Simulation summary

formula, system, method, remark, in-plane infrared intensity Ix + Iy per cell [km/mol]
low-cristobalite SiO2(101) (single-silanol coverage: 4.9 nm⁻²), "band of the Si-O stretch of OH bonded to Si (2 modes per cell) at the reacting site after the step Hf-O-H* + GaMe3 → Hf-O-GaMe2* + CH4 (earlier: HfCl4 binds at O-H and loses Cl as HCl, then H2O replaces the grafted group's Cl with OH, releasing HCl (three times)), slab model with a cell area of 1.6 nm²", DFT (PBEsol), "not checked against measurements; the product may have lower forms; rough, from few k-points", 170